Computed values

1. AsCr3Hf3P2 (P-62m): DFT (PBEsol) electronic DOS in a window of about ±0.4 eV centered on the Fermi energy 0.684 states/eV per atom, mixing energy relative to HfCrP and HfCrAs in the P-62m structure 30.58 meV per atom
2. ordered LaPdAl0.5Ga1.5Ge (C2): r2SCAN meta-GGA electronic DOS in a window of about ±0.4 eV centered on the Fermi energy 0.253 states/eV per atom, mixing energy relative to LaPdGa2Ge and LaPdAl2Ge in the Imm2 structure 6.702 meV per atom
3. CoMoRu5W (Amm2), palladium on the cobalt site, 1 out of 4: BLYP electronic DOS in a window of about ±0.4 eV centered on the Fermi energy 0.865 states/eV per atom
4. NbS3Se3W2 (P3m1): rVV10 electronic DOS in a window of about ±0.4 eV centered on the Fermi energy 0.274 states/eV per atom
5. TaCo2Al5 (I4/mmm), neutral Co vacancy, 40-atom cell: r2SCAN meta-GGA electronic DOS in a window of about ±0.4 eV centered on the Fermi energy 0.282 states/eV per atom
6. Ir6Nb7 (R-3m): DFT (PBEsol) electronic DOS in a window of about ±0.4 eV centered on the Fermi energy 0.850 states/eV per atom
7. NTi2Zn MAX phase, mercury on the zinc site, 25% Hg substitution: LDA (VWN) electronic DOS in a window of about ±0.4 eV centered on the Fermi energy 0.563 states/eV per atom
8. YRh6Si4 (P-6m2), Pd substituting for Rh (4-fold site), 1 in 18: HISS electronic DOS in a window of about ±0.4 eV centered on the Fermi energy 0.239 states/eV per atom
9. Al5CoNiRu3 (P4mm), neutral ruthenium-site vacancy (next to 8 Al, 1 Co and 5 Ru), 40-atom supercell: r2SCAN meta-GGA electronic DOS in a window of about ±0.4 eV centered on the Fermi energy 0.484 states/eV per atom
10. In2Pt5 (Cccm): v2-sregTM electronic DOS in a window of about ±0.4 eV centered on the Fermi energy 0.503 states/eV per atom
11. Al2Ni2PtRu (P4mm), neutral aluminum-on-nickel antisite (13-fold site), 24-atom supercell: r²SCAN+rVV10 electronic DOS in a window of about ±0.4 eV centered on the Fermi energy 0.731 states/eV per atom
12. Al3RhRu2 (P-3m1), neutral aluminum-site vacancy (next to 2 Rh and 6 Ru), 36-atom supercell: HSE06 hybrid DFT electronic DOS in a window of about ±0.4 eV centered on the Fermi energy 0.406 states/eV per atom
13. MoNi5 (P-62m): OFR2 electronic DOS in a window of about ±0.4 eV centered on the Fermi energy 1.149 states/eV per atom
14. ZrNb3C3 (R3m), Hf substituting for Zr, 1 in 4: DFT (PBEsol) electronic DOS in a window of about ±0.4 eV centered on the Fermi energy 0.540 states/eV per atom
15. YIr3 (C2/m): HSE06 hybrid DFT electronic DOS in a window of about ±0.4 eV centered on the Fermi energy 0.627 states/eV per atom
16. La3Ga6SiGe5 (R3): BEEF-vdW electronic DOS in a window of about ±0.4 eV centered on the Fermi energy 0.361 states/eV per atom
17. Al3Pd2Sc3Si (P31m), neutral scandium-site vacancy, 54-atom supercell: r²SCAN-L electronic DOS in a window of about ±0.4 eV centered on the Fermi energy 0.457 states/eV per atom
18. tantalum digermanide (P3212), neutral tantalum-site vacancy, 27-atom supercell: AM05 electronic DOS in a window of about ±0.4 eV centered on the Fermi energy 0.337 states/eV per atom
19. GeLa4P2Se (P2/m): r²SCAN+SOC electronic DOS in a window of about ±0.4 eV centered on the Fermi energy 0.272 states/eV per atom
20. Hf3Zr2C3N2 (Cm), S substituting for C (site 1 of 3), 1 in 9: HSE12+SOC electronic DOS in a window of about ±0.4 eV centered on the Fermi energy 0.150 states/eV per atom
21. Hf2Pt2Sc (P4/mbm), neutral platinum-site vacancy, 30-atom supercell: vdW-DF2 electronic DOS in a window of about ±0.4 eV centered on the Fermi energy 1.059 states/eV per atom
22. As4BiIn8N2Sb (Cm): r2SCAN meta-GGA electronic DOS in a window of about ±0.4 eV centered on the Fermi energy 0.138 states/eV per atom, mixing energy relative to In4NAs2Sb and In4NAs2Bi in the P3m1 structure 0.828 meV per atom
23. GaGe2Sb (I-42d), neutral antimony-site vacancy, 32-atom supercell: DFT (PBEsol) electronic DOS in a window of about ±0.4 eV centered on the Fermi energy 0.299 states/eV per atom
24. Sc10In3Sb3 (P-62m), neutral In vacancy, 32-atom cell: r2SCAN meta-GGA electronic DOS in a window of about ±0.4 eV centered on the Fermi energy 0.819 states/eV per atom
25. Hf3Si2 (P4/mbm), niobium on the hafnium site (6-fold site), 2.78% Nb substitution: HSE06 hybrid DFT electronic DOS in a window of about ±0.4 eV centered on the Fermi energy 0.491 states/eV per atom
26. ordered AuIn0.5Al1.5 (P-4m2): DFT-LDA electronic DOS in a window of about ±0.4 eV centered on the Fermi energy 0.286 states/eV per atom
27. L12 TiAl3 (Pm-3m): r²SCAN+SOC electronic DOS in a window of about ±0.4 eV centered on the Fermi energy 0.514 states/eV per atom
28. Al3Hf2Zn3 (Pmmm): HSE06 hybrid DFT electronic DOS in a window of about ±0.4 eV centered on the Fermi energy 0.235 states/eV per atom
29. Mn3Pd4Zn (I4/mmm): N12 electronic DOS in a window of about ±0.4 eV centered on the Fermi energy 0.469 states/eV per atom, largest on-site spin moment 3.790 μ_B
30. NbO8Ti3 (Cm): BEEF-vdW electronic DOS in a window of about ±0.4 eV centered on the Fermi energy 0.588 states/eV per atom
31. Ir2Si2TaZr (P21/m): MS0 electronic DOS in a window of about ±0.4 eV centered on the Fermi energy 0.456 states/eV per atom
32. Ba4Ga (I4/m), neutral hydrogen interstitial, 25-atom supercell: MS-PBEl electronic DOS in a window of about ±0.4 eV centered on the Fermi energy 0.968 states/eV per atom